Simulation summary

Task: estimate the HSE06 result for Rb3Sr2RhO6 (C2/m).
Answer: theoretical direct gap Eg^dir 1.69 eV